| compound | symmetry | case | theory | result |
|---|---|---|---|---|
| orthorhombic BiAg₂Pd₃ | Cmmm | - | OFR2 | average DOS within approximately ±0.2 eV of the Fermi level 0.372 states/eV per atom |
| monoclinic SnAg₂SbSe₄ | P2/m | (001)-plane biaxial strain: -1.2% | r2SCAN | average DOS within approximately ±0.2 eV of the Fermi level 0.202 states/eV per atom; E_strain 1.827 meV atom⁻¹; mean in-plane stress (negative in compression) -1.061 GPa |
| Hg7Ag2 | P-31m | on the lattice of Au7Ag2 | PBEsol | average DOS within approximately ±0.2 eV of the Fermi level 0.296 states/eV per atom |
| cubic CuAgF₃ | Pm3̄m | - | PBEsol | average DOS within approximately ±0.2 eV of the Fermi level 0.327 states/eV per atom |